First-principles data

compound	system	method	remark	solute binding energy relative to a substitutional site in bulk Ta, negative if bound [eV]
Cu at the Σ5 (310)[001] symmetric tilt grain boundary in bcc Ta	most stable interstitial site, one solute atom per 1.04 nm²	r2SCAN	this method missed its lab check	-0.69